Calculated properties

r2SCAN+rVV10 gives scandium oxysulphide (#194) a lattice thermal conductivity κ_a at 300 K from r2SCAN BTE calculations of 18.59 W/m-K, a κ_L along b at 300 K (r2SCAN, phonon BTE) of 18.59 W/m-K, a lattice thermal conductivity κ_L in the c direction at 300 K from the phonon BTE with the r2SCAN functional of 12.74 W/m-K, a Λ at κ_cum/κ_L = 0.5 (r2SCAN phonon BTE, 300 K) of 20.3 nm, a lattice contribution to the thermal conductivity at 300 K (directional average, single isotope per element, r2SCAN + BTE) of 16.79 W/m-K and a proportion of heat-carrying phonon scattering due to four-phonon interactions in an r2SCAN BTE calculation at 300 K of 4.3 %. r2SCAN predicts that BaSe₂S (#113) has a lattice thermal conductivity κ_a at 300 K from r2SCAN BTE calculations of 1.12 W/m-K, a κ_L along b at 300 K (r2SCAN, phonon BTE) of 1.12 W/m-K, a lattice thermal conductivity κ_L in the c direction at 300 K from the phonon BTE with the r2SCAN functional of 0.98 W/m-K, a Λ at κ_cum/κ_L = 0.5 (r2SCAN phonon BTE, 300 K) of 13.1 nm, a lattice contribution to the thermal conductivity at 300 K (directional average, single isotope per element, r2SCAN + BTE) of 1.08 W/m-K and a proportion of heat-carrying phonon scattering due to four-phonon interactions in an r2SCAN BTE calculation at 300 K of 10.6 %. r2SCAN+rVV10 predicts that wurtzite CdS (P63mc) has a lattice thermal conductivity κ_a at 300 K from r2SCAN BTE calculations of 10.42 W/m-K, a κ_L along b at 300 K (r2SCAN, phonon BTE) of 10.42 W/m-K, a lattice thermal conductivity κ_L in the c direction at 300 K from the phonon BTE with the r2SCAN functional of 11.28 W/m-K, a Λ at κ_cum/κ_L = 0.5 (r2SCAN phonon BTE, 300 K) of 89.6 nm, a lattice contribution to the thermal conductivity at 300 K (directional average, single isotope per element, r2SCAN + BTE) of 11.14 W/m-K and a four-phonon contribution to the total scattering rate of heat-carrying phonons at 300 K (dispersion-corrected r2SCAN) of 38.4 %. Measurements on CdS (P63mc) find a thermal conductivity of 14 W/(m K) (greenockite, in the basal plane) and a thermal conductivity of 0.2 W/(cm K) (wurtzite, along c). r2SCAN gives ScMnBi₂O₆ (#15) (remark: without scattering by spins) a lattice thermal conductivity κ_a at 300 K from r2SCAN BTE calculations of 2.41 W/m-K, a κ_L along b at 300 K (r2SCAN, phonon BTE) of 1.92 W/m-K, a lattice thermal conductivity κ_L in the c direction at 300 K from the phonon BTE with the r2SCAN functional of 2.59 W/m-K, a lattice contribution to the thermal conductivity at 300 K (directional average, single isotope per element, r2SCAN + BTE) of 2.30 W/m-K and a phonon thermal conductivity κ_ph in the direction where it is highest, from the Boltzmann equation with r2SCAN at 300 K of 2.59 W/m-K. r2SCAN+rVV10 predicts that gallium monoarsenide has a lattice thermal conductivity κ_a at 300 K from r2SCAN BTE calculations of 45.97 W/m-K, a κ_L along b at 300 K (r2SCAN, phonon BTE) of 45.97 W/m-K, a lattice thermal conductivity κ_L in the c direction at 300 K from the phonon BTE with the r2SCAN functional of 45.97 W/m-K, a Λ at κ_cum/κ_L = 0.5 (r2SCAN phonon BTE, 300 K) of 214.7 nm, a lattice contribution to the thermal conductivity at 300 K (directional average, single isotope per element, r2SCAN + BTE) of 46.99 W/m-K and a proportion of heat-carrying phonon scattering due to four-phonon interactions in an r2SCAN BTE calculation at 300 K of 10.0 %. In experiments on GaAs (F-43m), the thermal conductivity is 0.46 W/(cm K) (300 K) and the thermal conductivity is 46 W/(m K) (typical value). r2SCAN+rVV10 gives P2Te3 (P21/c) a lattice thermal conductivity κ_a at 300 K from r2SCAN BTE calculations of 1.40 W/m-K, a κ_L along b at 300 K (r2SCAN, phonon BTE) of 0.64 W/m-K, a lattice thermal conductivity κ_L in the c direction at 300 K from the phonon BTE with the r2SCAN functional of 2.69 W/m-K, a Λ at κ_cum/κ_L = 0.5 (r2SCAN phonon BTE, 300 K) of 19.1 nm, a lattice contribution to the thermal conductivity at 300 K (directional average, single isotope per element, r2SCAN + BTE) of 1.59 W/m-K and a proportion of heat-carrying phonon scattering due to four-phonon interactions in an r2SCAN BTE calculation at 300 K of 10.2 %. r2SCAN+rVV10 gives ZnMgTe₂ (#115) a lattice thermal conductivity κ_a at 300 K from r2SCAN BTE calculations of 12.43 W/m-K, a κ_L along b at 300 K (r2SCAN, phonon BTE) of 12.43 W/m-K, a lattice thermal conductivity κ_L in the c direction at 300 K from the phonon BTE with the r2SCAN functional of 10.71 W/m-K, a Λ at κ_cum/κ_L = 0.5 (r2SCAN phonon BTE, 300 K) of 221.7 nm, a lattice contribution to the thermal conductivity at 300 K (directional average, single isotope per element, r2SCAN + BTE) of 12.30 W/m-K and a proportion of heat-carrying phonon scattering due to four-phonon interactions in an r2SCAN BTE calculation at 300 K of 21.0 %. r2SCAN+rVV10 gives Al₂InP₃ (#9) a lattice thermal conductivity κ_a at 300 K from r2SCAN BTE calculations of 25.29 W/m-K, a κ_L along b at 300 K (r2SCAN, phonon BTE) of 22.31 W/m-K, a lattice thermal conductivity κ_L in the c direction at 300 K from the phonon BTE with the r2SCAN functional of 26.43 W/m-K, a Λ at κ_cum/κ_L = 0.5 (r2SCAN phonon BTE, 300 K) of 600.4 nm, a lattice contribution to the thermal conductivity at 300 K (directional average, single isotope per element, r2SCAN + BTE) of 24.84 W/m-K and a proportion of heat-carrying phonon scattering due to four-phonon interactions in an r2SCAN BTE calculation at 300 K of 6.4 %. r2SCAN+rVV10 predicts that AlCdSbS (#160) has a lattice thermal conductivity κ_a at 300 K from r2SCAN BTE calculations of 10.56 W/m-K, a κ_L along b at 300 K (r2SCAN, phonon BTE) of 10.56 W/m-K, a lattice thermal conductivity κ_L in the c direction at 300 K from the phonon BTE with the r2SCAN functional of 8.82 W/m-K, a Λ at κ_cum/κ_L = 0.5 (r2SCAN phonon BTE, 300 K) of 101.5 nm, a lattice contribution to the thermal conductivity at 300 K (directional average, single isotope per element, r2SCAN + BTE) of 10.20 W/m-K and a proportion of heat-carrying phonon scattering due to four-phonon interactions in an r2SCAN BTE calculation at 300 K of 17.8 %. r2SCAN predicts that Cd2SeS (P3m1) has a lattice thermal conductivity κ_a at 300 K from r2SCAN BTE calculations of 8.15 W/m-K, a κ_L along b at 300 K (r2SCAN, phonon BTE) of 8.15 W/m-K, a lattice thermal conductivity κ_L in the c direction at 300 K from the phonon BTE with the r2SCAN functional of 8.04 W/m-K, a Λ at κ_cum/κ_L = 0.5 (r2SCAN phonon BTE, 300 K) of 207.6 nm, a lattice contribution to the thermal conductivity at 300 K (directional average, single isotope per element, r2SCAN + BTE) of 8.31 W/m-K and a proportion of heat-carrying phonon scattering due to four-phonon interactions in an r2SCAN BTE calculation at 300 K of 36.2 %. r2SCAN predicts that Zn₃MgTe₄ (#121) has a lattice thermal conductivity κ_a at 300 K from r2SCAN BTE calculations of 12.70 W/m-K, a κ_L along b at 300 K (r2SCAN, phonon BTE) of 12.70 W/m-K, a lattice thermal conductivity κ_L in the c direction at 300 K from the phonon BTE with the r2SCAN functional of 11.96 W/m-K, a Λ at κ_cum/κ_L = 0.5 (r2SCAN phonon BTE, 300 K) of 403.8 nm, a lattice contribution to the thermal conductivity at 300 K (directional average, single isotope per element, r2SCAN + BTE) of 12.81 W/m-K and a proportion of heat-carrying phonon scattering due to four-phonon interactions in an r2SCAN BTE calculation at 300 K of 19.1 %. r2SCAN predicts that AlGaN₂ (#156) has a lattice thermal conductivity κ_a at 300 K from r2SCAN BTE calculations of 212.93 W/m-K, a κ_L along b at 300 K (r2SCAN, phonon BTE) of 212.93 W/m-K, a lattice thermal conductivity κ_L in the c direction at 300 K from the phonon BTE with the r2SCAN functional of 132.81 W/m-K, a Λ at κ_cum/κ_L = 0.5 (r2SCAN phonon BTE, 300 K) of 527.8 nm, a lattice contribution to the thermal conductivity at 300 K (directional average, single isotope per element, r2SCAN + BTE) of 199.67 W/m-K and a proportion of heat-carrying phonon scattering due to four-phonon interactions in an r2SCAN BTE calculation at 300 K of 2.7 %. r2SCAN predicts that PtCaTeO₆ (#149) has a lattice thermal conductivity κ_a at 300 K from r2SCAN BTE calculations of 19.40 W/m-K, a κ_L along b at 300 K (r2SCAN, phonon BTE) of 19.40 W/m-K, a lattice thermal conductivity κ_L in the c direction at 300 K from the phonon BTE with the r2SCAN functional of 5.54 W/m-K, a Λ at κ_cum/κ_L = 0.5 (r2SCAN phonon BTE, 300 K) of 47.1 nm, a lattice contribution to the thermal conductivity at 300 K (directional average, single isotope per element, r2SCAN + BTE) of 15.04 W/m-K and a proportion of heat-carrying phonon scattering due to four-phonon interactions in an r2SCAN BTE calculation at 300 K of 3.7 %. r2SCAN predicts that GaInCu₂S₄ (#82) has a lattice thermal conductivity κ_a at 300 K from r2SCAN BTE calculations of 8.14 W/m-K, a κ_L along b at 300 K (r2SCAN, phonon BTE) of 8.14 W/m-K, a lattice thermal conductivity κ_L in the c direction at 300 K from the phonon BTE with the r2SCAN functional of 7.99 W/m-K, a Λ at κ_cum/κ_L = 0.5 (r2SCAN phonon BTE, 300 K) of 178.9 nm, a lattice contribution to the thermal conductivity at 300 K (directional average, single isotope per element, r2SCAN + BTE) of 8.13 W/m-K and a proportion of heat-carrying phonon scattering due to four-phonon interactions in an r2SCAN BTE calculation at 300 K of 15.3 %. r2SCAN+rVV10 gives NaNbSe2 (P63/mmc) a lattice thermal conductivity κ_a at 300 K from r2SCAN BTE calculations of 12.63 W/m-K, a κ_L along b at 300 K (r2SCAN, phonon BTE) of 12.63 W/m-K, a lattice thermal conductivity κ_L in the c direction at 300 K from the phonon BTE with the r2SCAN functional of 4.62 W/m-K, a Λ at κ_cum/κ_L = 0.5 (r2SCAN phonon BTE, 300 K) of 27.6 nm, a lattice contribution to the thermal conductivity at 300 K (directional average, single isotope per element, r2SCAN + BTE) of 10.38 W/m-K and a proportion of heat-carrying phonon scattering due to four-phonon interactions in an r2SCAN BTE calculation at 300 K of 7.0 %. r2SCAN+rVV10 predicts that Mg₅TeSe₄ (#119) has a lattice thermal conductivity κ_a at 300 K from r2SCAN BTE calculations of 13.49 W/m-K, a κ_L along b at 300 K (r2SCAN, phonon BTE) of 13.49 W/m-K, a lattice thermal conductivity κ_L in the c direction at 300 K from the phonon BTE with the r2SCAN functional of 7.44 W/m-K, a Λ at κ_cum/κ_L = 0.5 (r2SCAN phonon BTE, 300 K) of 60.4 nm, a lattice contribution to the thermal conductivity at 300 K (directional average, single isotope per element, r2SCAN + BTE) of 12.27 W/m-K and a proportion of heat-carrying phonon scattering due to four-phonon interactions in an r2SCAN BTE calculation at 300 K of 17.0 %. r2SCAN predicts that Cd₂MgO₃ (#36) has a lattice thermal conductivity κ_a at 300 K from r2SCAN BTE calculations of 6.72 W/m-K, a κ_L along b at 300 K (r2SCAN, phonon BTE) of 8.37 W/m-K, a lattice thermal conductivity κ_L in the c direction at 300 K from the phonon BTE with the r2SCAN functional of 11.26 W/m-K, a Λ at κ_cum/κ_L = 0.5 (r2SCAN phonon BTE, 300 K) of 73.4 nm, a lattice contribution to the thermal conductivity at 300 K (directional average, single isotope per element, r2SCAN + BTE) of 9.02 W/m-K and a proportion of heat-carrying phonon scattering due to four-phonon interactions in an r2SCAN BTE calculation at 300 K of 10.3 %. r2SCAN predicts that GaCdON (#26) (remark: without scattering by electrons) has a lattice thermal conductivity κ_a at 300 K from r2SCAN BTE calculations of 23.10 W/m-K, a κ_L along b at 300 K (r2SCAN, phonon BTE) of 12.25 W/m-K, a lattice thermal conductivity κ_L in the c direction at 300 K from the phonon BTE with the r2SCAN functional of 17.96 W/m-K, a lattice contribution to the thermal conductivity at 300 K (directional average, single isotope per element, r2SCAN + BTE) of 18.38 W/m-K and a phonon thermal conductivity κ_ph in the direction where it is highest, from the Boltzmann equation with r2SCAN at 300 K of 23.10 W/m-K. r2SCAN predicts that Al₄ZnAs₄Se (#160) has a lattice thermal conductivity κ_a at 300 K from r2SCAN BTE calculations of 27.74 W/m-K, a κ_L along b at 300 K (r2SCAN, phonon BTE) of 27.74 W/m-K, a lattice thermal conductivity κ_L in the c direction at 300 K from the phonon BTE with the r2SCAN functional of 14.81 W/m-K, a Λ at κ_cum/κ_L = 0.5 (r2SCAN phonon BTE, 300 K) of 113.6 nm, a lattice contribution to the thermal conductivity at 300 K (directional average, single isotope per element, r2SCAN + BTE) of 23.88 W/m-K and a proportion of heat-carrying phonon scattering due to four-phonon interactions in an r2SCAN BTE calculation at 300 K of 12.1 %. r2SCAN gives InCuSeS (#24) a lattice thermal conductivity κ_a at 300 K from r2SCAN BTE calculations of 6.46 W/m-K, a κ_L along b at 300 K (r2SCAN, phonon BTE) of 6.39 W/m-K, a lattice thermal conductivity κ_L in the c direction at 300 K from the phonon BTE with the r2SCAN functional of 6.12 W/m-K, a Λ at κ_cum/κ_L = 0.5 (r2SCAN phonon BTE, 300 K) of 191.6 nm, a lattice contribution to the thermal conductivity at 300 K (directional average, single isotope per element, r2SCAN + BTE) of 6.35 W/m-K and a proportion of heat-carrying phonon scattering due to four-phonon interactions in an r2SCAN BTE calculation at 300 K of 17.4 %. r2SCAN gives half-Heusler BiPtSc (remark: without scattering by electrons) a lattice thermal conductivity κ_a at 300 K from r2SCAN BTE calculations of 12.04 W/m-K, a κ_L along b at 300 K (r2SCAN, phonon BTE) of 12.04 W/m-K, a lattice thermal conductivity κ_L in the c direction at 300 K from the phonon BTE with the r2SCAN functional of 12.04 W/m-K, a lattice contribution to the thermal conductivity at 300 K (directional average, single isotope per element, r2SCAN + BTE) of 12.08 W/m-K and a phonon thermal conductivity κ_ph in the direction where it is highest, from the Boltzmann equation with r2SCAN at 300 K of 12.04 W/m-K. r2SCAN predicts that Mg₂OSe (#59) has a lattice thermal conductivity κ_a at 300 K from r2SCAN BTE calculations of 6.46 W/m-K, a κ_L along b at 300 K (r2SCAN, phonon BTE) of 11.10 W/m-K, a lattice thermal conductivity κ_L in the c direction at 300 K from the phonon BTE with the r2SCAN functional of 5.61 W/m-K, a Λ at κ_cum/κ_L = 0.5 (r2SCAN phonon BTE, 300 K) of 15.1 nm, a lattice contribution to the thermal conductivity at 300 K (directional average, single isotope per element, r2SCAN + BTE) of 7.96 W/m-K and a proportion of heat-carrying phonon scattering due to four-phonon interactions in an r2SCAN BTE calculation at 300 K of 8.5 %. r2SCAN gives Cu₂SrGeSe₄ (#40) a lattice thermal conductivity κ_a at 300 K from r2SCAN BTE calculations of 1.44 W/m-K, a κ_L along b at 300 K (r2SCAN, phonon BTE) of 1.00 W/m-K, a lattice thermal conductivity κ_L in the c direction at 300 K from the phonon BTE with the r2SCAN functional of 1.49 W/m-K, a Λ at κ_cum/κ_L = 0.5 (r2SCAN phonon BTE, 300 K) of 30.8 nm, a lattice contribution to the thermal conductivity at 300 K (directional average, single isotope per element, r2SCAN + BTE) of 1.32 W/m-K and a proportion of heat-carrying phonon scattering due to four-phonon interactions in an r2SCAN BTE calculation at 300 K of 7.0 %. r2SCAN predicts that AlGaCu₂S₄ (#82) has a lattice thermal conductivity κ_a at 300 K from r2SCAN BTE calculations of 8.31 W/m-K, a κ_L along b at 300 K (r2SCAN, phonon BTE) of 8.31 W/m-K, a lattice thermal conductivity κ_L in the c direction at 300 K from the phonon BTE with the r2SCAN functional of 7.93 W/m-K, a Λ at κ_cum/κ_L = 0.5 (r2SCAN phonon BTE, 300 K) of 289.4 nm, a lattice contribution to the thermal conductivity at 300 K (directional average, single isotope per element, r2SCAN + BTE) of 8.22 W/m-K and a proportion of heat-carrying phonon scattering due to four-phonon interactions in an r2SCAN BTE calculation at 300 K of 13.0 %.